Relaxed structures from a DFT study of interstitial H near the interface of Al2O3 on Ge(001)

They can include metastable forms and reference structures, such as a clean host or a free molecule. Learned potentials proposed many of the starting structures, and made any amorphous part.

A periodic cell (Al52Ge96H5O90, charge +1), relaxed in r2SCAN:
243
Lattice="11.3521 0 0 0 11.3521 0 0.9681 0.4424 29.8057" pbc="T T T"
O 8.517 8.749 0.092
Ge 5.016 10.58 0.398
Ge 2.059 1.959 0.516
Ge 4.397 4.23 0.483
Ge 7.473 1.425 0.677
Ge 10.587 4.882 0.709
Ge 1.069 6.539 0.809
Ge 7.458 7.444 0.838
Ge 9.876 9.708 0.879
Ge 3.357 0.323 1.877
Ge 5.972 2.933 1.908
Ge 0.289 3.04 1.896
Ge 3.074 5.741 1.946
Ge 5.82 8.806 1.957
Ge 8.851 5.854 2.091
Ge 0.238 8.469 2.066
Ge 8.765 0.067 2.179
Ge 1.756 10.123 3.188
Ge 7.339 4.411 3.347
Ge 4.46 7.262 3.311
Ge 10.279 1.56 3.362
Ge 1.752 4.308 3.447
Ge 4.632 1.599 3.488
Ge 7.323 10.006 3.523
Ge 10.184 7.232 3.613
Ge 0.362 0.133 4.736
Ge 5.931 5.859 4.747
Ge 3.077 8.691 4.736
Ge 8.799 2.98 4.757
Ge 5.977 0.135 4.896
Ge 3.156 2.95 4.887
Ge 0.313 5.748 4.856
Ge 8.763 8.653 4.953
Ge 1.728 1.508 6.245
Ge 7.417 1.573 6.246
Ge 4.56 4.44 6.224
Ge 10.211 4.359 6.231
Ge 1.697 7.255 6.209
Ge 4.508 10.055 6.218
Ge 10.255 10.115 6.216
Ge 7.333 7.201 6.272
Ge 0.278 2.932 7.623
Ge 5.976 3.002 7.636
Ge 8.794 5.785 7.642
Ge 3.137 5.853 7.631
Ge 5.921 8.649 7.647
Ge 0.273 8.657 7.636
Ge 8.845 0.164 7.654
Ge 3.132 11.458 7.666
Ge 1.718 4.373 8.996
Ge 7.384 10.069 9.022
Ge 4.565 1.551 9.053
Ge 10.236 1.566 9.094
Ge 7.398 4.386 9.072
Ge 10.203 7.22 9.054
Ge 4.528 7.252 9.085
Ge 1.703 10.051 9.056
Ge 11.651 5.764 10.417
Ge 3.122 2.969 10.453
Ge 8.796 2.969 10.504
Ge 5.983 5.83 10.452
Ge 8.765 8.644 10.467
Ge 3.091 8.654 10.494
Ge 6.01 11.5 10.469
Ge 11.673 11.495 10.466
Ge 4.563 4.409 11.824
Ge 4.52 10.119 11.845
Ge 10.187 10.123 11.812
Ge 1.685 1.583 11.917
Ge 7.398 1.568 11.947
Ge 10.244 4.378 11.88
Ge 1.658 7.195 11.856
Ge 7.336 7.237 11.927
Ge 3.156 5.79 13.248
Ge 11.518 8.637 13.177
Ge 3.175 0.228 13.313
Ge 5.951 3.042 13.31
Ge 8.847 5.806 13.285
Ge 5.852 8.674 13.309
Ge 8.909 11.527 13.347
Ge 11.563 2.911 13.384
H 2.985 8.767 13.608
Ge 1.984 9.705 14.384
Ge 1.796 4.323 14.642
Ge 7.364 10.088 14.585
Ge 7.543 4.299 14.733
Ge 10.187 7.304 14.69
Ge 4.654 1.533 14.766
Ge 4.513 7.16 14.778
Ge 10.151 1.615 15.002
Ge 11.748 5.876 15.848
Ge 6.414 0.427 16.001
Ge 6.345 6.026 16.012
Ge 8.574 8.601 16.035
Ge 3.125 2.857 16.147
Ge 2.789 8.281 16.254
Ge 7.834 2.441 16.464
Ge 0.709 0.46 16.686
O 7.507 7.249 16.675
O 1.446 7.056 16.883
H 11.004 5.17 16.996
O 1.799 1.995 17.187
O 6.388 3.147 17.391
O 9.101 9.529 17.39
H 5.895 11.494 17.398
O 3.508 9.166 17.535
O 3.631 3.629 17.661
O 5.828 5.856 17.738
O 8.698 2.296 18.087
O 6.448 9.154 18.185
O 11.797 11.002 18.168
Al 5.248 4.262 18.436
Al 1.831 3.199 18.637
Al 0.974 6.747 18.649
Al 6.595 7.369 18.575
Al 4.765 9.183 18.718
O 1.7 5.098 18.847
Al 7.047 2.408 19.039
O 11.399 3.076 19.038
Al 8.37 9.383 19.007
O 5.786 1.259 19.212
O 1.282 8.306 19.259
O 10.733 6.198 19.367
O 8.139 7.598 19.406
Al 11.723 9.762 19.47
Al 9.863 2.221 19.593
O 5.053 7.683 19.598
O 6.59 3.954 19.743
O 4.369 4.805 19.865
O 10.071 9.166 19.853
O 4.453 10.402 19.955
Al 11.176 4.583 20.104
O 7.707 10.655 20.062
Al 6.023 11.289 20.241
O 2.503 3.034 20.267
O 8.101 1.895 20.396
Al 2.716 4.945 20.388
Al 9.779 7.44 20.36
O 10.257 0.693 20.585
O 9.756 3.735 20.743
O 1.36 10.693 20.759
O 2.964 6.587 21.133
Al 3.103 10.486 21.132
Al 5.627 4.431 21.174
O 1.057 4.99 21.321
Al 4.537 7.508 21.305
Al 8.524 11.654 21.397
Al 11.61 0.45 21.696
Al 8.41 3.106 21.679
O 5.662 6.131 21.724
O 11.162 7.396 21.743
O 8.774 6.971 21.836
Al 2.73 2.396 21.909
O 3.462 0.665 22.044
Al 1.397 6.644 21.962
O 3.518 8.998 22.031
O 6.282 11.542 22.007
O 4.571 3.301 22.092
O 6.246 8.517 22.128
O 0.966 1.906 22.347
Al 7.076 6.982 22.313
O 7.251 4.208 22.366
O 8.818 1.652 22.623
O 8.498 10.324 22.709
Al 4.925 0.613 23.088
Al 10.034 7.103 23.083
Al 6.764 9.856 23.152
O 11.26 10.895 23.189
O 2.578 3.257 23.526
O 1.708 6.735 23.625
Al 4.299 3.463 23.846
Al 3.853 9.073 23.787
O 5.118 10.383 23.882
O 7.404 6.44 23.977
Al 9.756 10.245 24.014
Al 0.898 2.696 24.082
Al 7.112 4.586 24.132
O 10.382 5.78 24.249
O 9.997 8.45 24.207
O 4.836 1.833 24.344
Al 8.865 1.829 24.339
O 4.449 7.599 24.39
O 10.291 2.894 24.461
O 5.309 4.777 24.548
O 7.373 2.766 24.605
Al 1.044 10.913 24.589
Al 12.128 5.924 24.749
O 2.586 10.019 24.658
O 7.139 9.113 24.866
O 9.017 11.558 25.037
O 1.317 1.233 25.078
O 0.876 4.24 25.205
Al 9.933 4.404 25.422
Al 7.653 7.462 25.402
Al 4.905 6.348 25.453
O 11.209 10.065 25.608
O 8.155 4.719 25.706
Al 10.724 8.251 25.97
Al 5.172 1.47 26.088
O 12.015 6.97 26.172
O 6.575 11.729 26.22
Al 6.424 9.97 26.305
Al 7.3 3.248 26.365
O 9.053 7.631 26.44
Al 3.242 10.14 26.385
O 3.724 0.57 26.48
O 6.341 6.885 26.489
O 2.77 3.089 26.667
O 3.772 5.876 26.726
Al 2.127 1.435 26.785
Al 8.388 11.674 26.778
O 8.512 2.148 26.939
O 5.649 2.986 26.85
Al 0.919 3.836 26.981
O 2.76 8.499 26.975
O 4.879 9.591 26.979
O 10.456 4.057 27.075
O 1.692 10.961 27.242
Al 2.15 6.824 27.283
O 7.915 9.953 27.358
O 11.94 2.164 27.513
Al 11.262 10.572 27.46
Al 3.482 4.339 27.616
O 9.982 11.742 27.614
O 10.719 8.904 27.685
Al 10.145 2.277 27.788
O 1.79 5.078 27.889
Al 8.988 8.659 27.973
Al 6.398 6.82 28.294
Al 3.889 8.607 28.447
O 6.24 5.179 28.876
O 8.006 7.443 28.916
H 5.535 10.545 28.85
O 2.62 1.351 28.986
O 2.558 7.322 28.982
Al 2.139 11.03 29.009
H 10.96 5.06 29.146
O 5.256 7.786 29.094
O 11.775 10.798 29.324
O 3.963 3.763 29.372
O 9.616 2.613 29.452
O 3.303 9.912 29.474
O 7.321 0.751 29.644

A periodic cell (Al52Ge96H5O90, net moment 1 μB), relaxed in r2SCAN:
243
Lattice="11.3521 0 0 0 11.3521 0 0.9681 0.4424 29.8057" pbc="T T T"
O 8.521 8.764 0.074
Ge 5.032 10.594 0.416
Ge 2.062 1.965 0.511
Ge 4.4 4.243 0.477
Ge 7.478 1.442 0.681
Ge 10.606 4.909 0.735
Ge 1.087 6.567 0.816
Ge 7.468 7.461 0.841
Ge 9.878 9.725 0.877
Ge 3.371 0.349 1.881
Ge 5.99 2.965 1.911
Ge 0.313 3.062 1.907
Ge 3.096 5.771 1.949
Ge 5.849 8.833 1.974
Ge 8.869 5.887 2.106
Ge 0.256 8.505 2.068
Ge 8.788 0.098 2.181
Ge 1.776 10.165 3.204
Ge 4.488 7.293 3.324
Ge 10.302 1.592 3.376
Ge 7.357 4.445 3.361
Ge 4.653 1.63 3.491
Ge 1.78 4.338 3.454
Ge 7.355 10.037 3.536
Ge 10.21 7.267 3.622
Ge 3.114 8.739 4.743
Ge 0.395 0.186 4.762
Ge 8.83 3.023 4.768
Ge 5.965 5.903 4.768
Ge 6.009 0.176 4.898
Ge 3.191 2.992 4.896
Ge 0.346 5.789 4.863
Ge 8.802 8.695 4.969
Ge 10.245 4.408 6.247
Ge 4.591 4.484 6.238
Ge 1.735 7.306 6.206
Ge 4.55 10.105 6.236
Ge 10.293 10.159 6.234
Ge 1.763 1.572 6.278
Ge 7.449 1.616 6.251
Ge 7.376 7.248 6.297
Ge 6.021 3.054 7.641
Ge 3.171 5.914 7.63
Ge 0.324 8.703 7.643
Ge 3.181 0.168 7.686
Ge 8.885 0.22 7.66
Ge 0.321 3.014 7.664
Ge 8.845 5.84 7.671
Ge 5.978 8.714 7.671
Ge 1.745 4.495 9.044
Ge 4.608 1.63 9.074
Ge 10.273 1.62 9.107
Ge 7.441 4.43 9.086
Ge 4.571 7.305 9.082
Ge 10.267 7.283 9.083
Ge 1.746 10.107 9.063
Ge 7.449 10.137 9.059
Ge 6.026 5.889 10.444
Ge 0.364 0.195 10.468
Ge 6.067 0.233 10.485
Ge 8.851 3.029 10.523
Ge 3.155 3.071 10.454
Ge 0.353 5.891 10.525
Ge 3.144 8.71 10.489
Ge 8.865 8.719 10.495
Ge 4.589 4.506 11.843
Ge 4.601 10.151 11.818
Ge 1.738 1.646 11.882
Ge 10.299 4.421 11.929
Ge 7.42 7.287 11.884
Ge 10.313 10.159 11.89
Ge 7.477 1.617 11.988
Ge 1.757 7.332 11.976
Ge 3.21 0.238 13.231
Ge 5.93 8.687 13.238
Ge 5.992 3.125 13.279
Ge 3.272 5.943 13.331
Ge 8.864 5.861 13.295
Ge 8.997 0.212 13.387
Ge 11.623 2.924 13.401
Ge 11.741 8.851 13.392
Ge 7.394 10.128 14.545
Ge 1.835 4.397 14.6
Ge 4.674 1.584 14.668
Ge 10.234 7.374 14.671
Ge 7.461 4.426 14.765
Ge 4.416 7.562 14.822
Ge 1.914 10.269 14.824
Ge 10.155 1.697 15.091
Ge 11.619 5.759 15.817
Ge 6.451 0.525 15.905
Ge 6.186 6.186 15.894
Ge 8.558 8.605 16.012
Ge 3.113 2.863 16.07
Ge 7.896 2.525 16.359
Ge 0.649 0.482 16.459
H 3.828 8.754 16.614
O 7.469 7.261 16.669
H 10.793 4.933 16.828
O 1.275 6.801 16.98
Ge 1.482 8.747 17.045
O 1.778 1.934 17.068
H 5.936 11.501 17.285
O 6.352 3.136 17.376
O 9.071 9.495 17.415
O 3.444 8.975 17.507
O 3.562 3.568 17.654
O 5.745 5.859 17.663
O 11.801 10.958 18.005
O 8.669 2.3 18.056
O 6.392 9.124 18.172
Al 5.224 4.245 18.366
Al 6.567 7.309 18.487
Al 1.83 3.069 18.575
Al 0.871 6.59 18.685
Al 4.738 9.134 18.732
O 1.589 4.968 18.907
O 1.122 8.375 18.921
Al 7.006 2.391 18.965
O 11.398 2.94 19.027
Al 8.275 9.337 18.982
O 5.723 1.269 19.224
O 10.686 6.119 19.437
O 8.078 7.549 19.394
Al 11.538 9.896 19.415
Al 9.817 2.155 19.518
O 5.017 7.64 19.59
O 6.585 3.94 19.728
O 4.339 4.768 19.828
O 10.006 9.117 19.868
O 4.383 10.376 19.923
O 7.638 10.609 20.045
Al 11.202 4.453 20.097
O 2.493 2.937 20.232
Al 5.968 11.285 20.214
O 8.067 1.832 20.343
Al 9.698 7.386 20.349
Al 2.69 4.841 20.366
O 10.233 0.585 20.517
O 9.742 3.655 20.701
O 1.306 10.646 20.705
O 2.853 6.567 21.015
Al 5.596 4.396 21.133
Al 3.054 10.451 21.123
Al 4.468 7.448 21.268
O 1.046 4.863 21.367
Al 8.474 11.611 21.359
Al 8.364 3.065 21.608
Al 11.566 0.419 21.677
O 5.591 6.09 21.729
O 11.159 7.336 21.732
O 8.737 6.941 21.835
Al 2.697 2.349 21.892
O 3.417 0.614 22.04
Al 1.359 6.522 21.977
O 3.472 8.949 22.007
O 6.242 11.512 21.985
O 4.528 3.283 22.066
O 6.217 8.484 22.11
O 0.929 1.868 22.322
O 7.231 4.179 22.336
Al 7.024 6.945 22.297
O 8.802 1.617 22.57
O 8.469 10.293 22.683
Al 4.893 0.573 23.074
Al 10.01 7.073 23.066
Al 6.738 9.819 23.131
O 11.242 10.858 23.167
O 2.552 3.205 23.511
O 1.75 6.638 23.616
Al 4.273 3.434 23.824
Al 3.829 9.033 23.769
O 5.09 10.343 23.858
O 7.373 6.41 23.959
Al 9.731 10.216 23.988
Al 0.869 2.666 24.063
Al 7.093 4.552 24.102
O 10.377 5.757 24.228
O 9.982 8.424 24.182
O 4.821 1.805 24.315
Al 8.848 1.801 24.288
O 10.275 2.865 24.421
O 4.432 7.564 24.371
O 5.288 4.744 24.528
O 7.362 2.734 24.571
O 2.565 9.992 24.635
Al 1.023 10.887 24.575
Al 12.12 5.893 24.746
O 7.124 9.087 24.845
O 9.005 11.537 25.001
O 1.295 1.208 25.058
O 0.852 4.207 25.189
Al 9.923 4.37 25.394
Al 4.894 6.317 25.442
Al 7.637 7.435 25.385
O 11.192 10.039 25.591
O 8.145 4.688 25.669
Al 10.707 8.233 25.956
Al 5.166 1.446 26.063
O 12.005 6.959 26.147
O 6.568 11.704 26.184
Al 7.295 3.219 26.336
Al 6.416 9.947 26.289
O 3.71 0.557 26.45
O 9.038 7.618 26.422
Al 3.228 10.126 26.367
O 6.332 6.859 26.473
O 2.757 3.08 26.656
O 3.755 5.86 26.712
Al 8.383 11.654 26.749
Al 2.116 1.423 26.77
O 5.649 2.956 26.82
O 8.506 2.124 26.91
O 4.865 9.575 26.944
Al 0.899 3.818 26.97
O 10.438 4.034 27.048
O 2.745 8.486 26.953
O 1.684 10.951 27.222
Al 2.137 6.816 27.276
O 7.91 9.937 27.333
O 11.927 2.146 27.492
Al 11.258 10.551 27.454
Al 3.454 4.334 27.616
O 9.975 11.721 27.583
O 10.714 8.881 27.668
Al 10.132 2.256 27.771
O 1.764 5.072 27.865
Al 8.983 8.65 27.968
Al 6.404 6.811 28.285
Al 3.882 8.596 28.425
O 6.242 5.172 28.858
O 8.007 7.443 28.913
H 5.545 10.545 28.874
O 2.613 1.354 28.976
O 2.562 7.308 28.968
Al 2.136 11.033 28.996
O 5.258 7.786 29.06
H 10.984 5.09 29.169
O 11.771 10.791 29.3
O 9.612 2.606 29.426
O 3.957 3.775 29.355
O 3.301 9.91 29.435
O 7.33 0.765 29.644

A periodic cell (Al52Ge96H5O90, net moment 1 μB), relaxed in r2SCAN:
243
Lattice="11.3521 0 0 0 11.3521 0 0.9681 0.4424 29.8057" pbc="T T T"
O 8.527 8.746 0.072
Ge 5.017 10.578 0.425
Ge 2.057 1.959 0.524
Ge 4.392 4.236 0.488
Ge 7.475 1.429 0.684
Ge 10.592 4.885 0.739
Ge 1.075 6.547 0.814
Ge 7.463 7.448 0.825
Ge 9.877 9.711 0.874
Ge 3.353 0.324 1.897
Ge 5.973 2.941 1.922
Ge 0.296 3.04 1.923
Ge 3.073 5.746 1.966
Ge 5.834 8.804 1.975
Ge 8.846 5.861 2.106
Ge 0.237 8.477 2.08
Ge 8.772 0.072 2.188
Ge 1.754 10.129 3.229
Ge 4.471 7.265 3.336
Ge 10.281 1.562 3.392
Ge 7.337 4.418 3.376
Ge 4.633 1.602 3.509
Ge 1.754 4.311 3.475
Ge 7.333 10.008 3.543
Ge 10.184 7.235 3.632
Ge 0.361 0.147 4.785
Ge 8.799 2.983 4.79
Ge 5.932 5.864 4.789
Ge 3.089 8.691 4.77
Ge 5.98 0.135 4.919
Ge 3.159 2.952 4.916
Ge 0.308 5.749 4.886
Ge 8.768 8.656 4.982
Ge 1.707 7.246 6.24
Ge 1.728 1.53 6.303
Ge 7.417 1.57 6.281
Ge 4.557 4.437 6.265
Ge 10.206 4.362 6.279
Ge 7.339 7.21 6.318
Ge 4.516 10.064 6.263
Ge 10.253 10.116 6.26
Ge 3.135 0.117 7.716
Ge 8.839 0.164 7.704
Ge 0.275 2.955 7.699
Ge 5.976 2.999 7.672
Ge 3.123 5.833 7.683
Ge 8.793 5.791 7.698
Ge 0.293 8.655 7.659
Ge 5.93 8.659 7.702
Ge 4.557 1.574 9.112
Ge 1.696 4.398 9.116
Ge 7.384 4.379 9.12
Ge 4.516 7.249 9.115
Ge 10.234 7.232 9.089
Ge 1.697 10.058 9.099
Ge 7.384 10.085 9.104
Ge 10.234 1.558 9.155
Ge 5.993 0.181 10.542
Ge 3.083 2.936 10.548
Ge 8.799 2.975 10.549
Ge 5.946 5.817 10.486
Ge 3.088 8.652 10.523
Ge 8.83 8.656 10.501
Ge 11.665 11.47 10.534
Ge 11.644 5.834 10.554
Ge 4.494 4.427 11.89
Ge 7.413 7.202 11.87
Ge 4.518 10.083 11.886
Ge 10.235 10.086 11.944
Ge 1.693 1.478 12.04
Ge 7.422 1.572 12.014
Ge 10.257 4.355 11.957
Ge 1.683 7.292 12.008
Ge 5.997 8.676 13.182
Ge 5.906 3.046 13.303
Ge 8.81 5.777 13.323
Ge 11.587 2.893 13.442
Ge 3.102 5.827 13.358
Ge 8.936 11.528 13.419
Ge 11.611 8.722 13.459
Ge 3.133 11.377 13.475
Ge 4.605 7.293 14.607
Ge 7.341 10.115 14.606
Ge 4.614 1.522 14.732
Ge 7.403 4.343 14.77
Ge 1.668 4.408 14.756
Ge 10.151 7.258 14.766
Ge 10.066 1.724 15.078
Ge 1.545 10.174 15.054
H 3.835 8.338 15.402
Ge 6.407 0.513 15.98
Ge 11.254 5.505 16.013
Ge 6.229 6.092 15.97
Ge 8.535 8.598 16.034
Ge 3.07 2.858 16.071
H 10.18 4.418 16.296
Ge 7.885 2.492 16.355
Ge 11.815 0.585 16.5
O 7.436 7.259 16.688
O 2.075 6.934 16.947
O 1.74 1.93 17.043
Ge 2.124 8.701 16.992
O 6.35 3.149 17.374
O 9.107 9.497 17.398
H 5.911 11.509 17.368
O 3.565 3.53 17.65
O 3.584 9.418 17.578
O 5.739 5.859 17.698
O 8.679 2.326 18.034
O 11.559 11.207 18.059
O 6.505 9.177 18.204
Al 0.923 6.615 18.301
Al 5.215 4.232 18.378
Al 6.584 7.348 18.512
O 1.017 8.508 18.519
Al 1.823 3.078 18.556
Al 4.834 9.258 18.724
O 1.581 4.979 18.803
Al 7.037 2.434 18.97
O 11.396 2.982 18.97
Al 8.3 9.372 18.985
O 5.763 1.31 19.247
O 10.783 6.229 19.31
Al 11.531 9.939 19.277
O 8.121 7.565 19.381
Al 9.851 2.194 19.505
O 5.042 7.708 19.543
O 6.588 3.976 19.72
O 4.335 4.785 19.821
O 10.039 9.161 19.847
Al 11.226 4.552 19.978
O 4.507 10.417 20.012
O 7.697 10.667 20.063
O 2.491 2.972 20.206
O 8.113 1.891 20.333
Al 2.667 4.906 20.284
Al 9.761 7.42 20.303
Al 6.037 11.35 20.266
O 10.262 0.647 20.537
O 9.766 3.749 20.637
O 1.346 10.646 20.621
O 2.862 6.625 20.945
Al 5.601 4.431 21.127
Al 3.095 10.48 21.096
Al 4.47 7.486 21.211
O 1.056 4.916 21.281
Al 8.55 11.666 21.36
Al 11.625 0.414 21.637
Al 8.415 3.138 21.582
O 5.605 6.141 21.691
O 11.167 7.37 21.691
O 8.763 6.963 21.801
Al 2.715 2.388 21.865
Al 1.37 6.564 21.906
O 3.431 0.644 22.034
O 3.485 8.969 21.994
O 6.29 11.57 22.032
O 4.556 3.298 22.059
O 6.26 8.533 22.102
O 0.961 1.873 22.308
O 7.255 4.223 22.32
Al 7.049 6.985 22.268
O 8.84 1.69 22.555
O 8.512 10.342 22.681
Al 10.029 7.097 23.034
Al 4.902 0.604 23.077
Al 6.77 9.872 23.119
O 11.29 10.863 23.14
O 2.562 3.243 23.49
O 1.752 6.649 23.555
Al 4.284 3.459 23.811
Al 3.853 9.054 23.751
O 7.382 6.44 23.939
O 5.103 10.369 23.853
Al 0.887 2.682 24.043
Al 9.772 10.243 23.974
Al 7.109 4.582 24.085
O 10.392 5.78 24.206
O 10.008 8.445 24.162
O 4.816 1.832 24.324
Al 8.866 1.834 24.272
O 10.299 2.889 24.423
O 4.435 7.591 24.389
O 5.302 4.768 24.518
O 7.373 2.758 24.559
O 2.587 10.003 24.636
Al 1.052 10.903 24.556
Al 12.141 5.913 24.707
O 7.138 9.117 24.839
O 1.316 1.225 25.048
O 9.03 11.569 24.988
O 0.869 4.232 25.181
Al 9.943 4.399 25.383
Al 4.902 6.333 25.438
Al 7.64 7.459 25.366
O 11.207 10.063 25.572
O 8.161 4.711 25.655
Al 10.72 8.246 25.929
Al 5.172 1.468 26.064
O 12.029 6.978 26.117
O 6.577 11.725 26.177
Al 7.307 3.24 26.319
Al 6.423 9.967 26.28
O 9.048 7.631 26.4
Al 3.245 10.135 26.364
O 3.72 0.57 26.46
O 6.343 6.872 26.468
O 2.765 3.089 26.659
O 3.768 5.871 26.717
Al 8.396 11.674 26.728
Al 2.12 1.434 26.758
O 5.662 2.979 26.819
O 8.51 2.143 26.91
Al 0.907 3.834 26.957
O 10.447 4.052 27.044
O 2.754 8.501 26.967
O 4.878 9.591 26.955
O 1.689 10.963 27.223
Al 2.144 6.827 27.268
O 7.92 9.955 27.325
Al 11.262 10.564 27.436
O 11.934 2.162 27.486
Al 3.46 4.344 27.617
O 10.718 8.894 27.647
O 9.983 11.736 27.576
Al 10.137 2.271 27.765
O 1.77 5.084 27.863
Al 8.986 8.656 27.943
Al 6.397 6.816 28.278
Al 3.882 8.607 28.437
O 6.237 5.183 28.88
O 8.007 7.449 28.895
H 5.54 10.535 28.878
O 2.605 1.356 28.992
O 2.554 7.314 28.975
Al 2.132 11.034 28.995
O 5.255 7.789 29.068
H 10.976 5.054 29.172
O 11.768 10.785 29.303
O 9.608 2.596 29.431
O 3.951 3.772 29.368
O 3.296 9.914 29.454
O 7.316 0.751 29.665
